Computed values

hafnium diboride (P6/mmm), C_i defect, CH4 and H2 partial pressures of 1 bar each, compound formation neglected by r2SCAN meta-GGA (remark: not checked against measurements) -> log₁₀ solubility of C (C/host atomic ratio) at 100 °C -79.6, log₁₀ solubility of C (C/host atomic ratio) at 400 °C -41.8, log₁₀ solubility of C (C/host atomic ratio) at 800 °C -24.1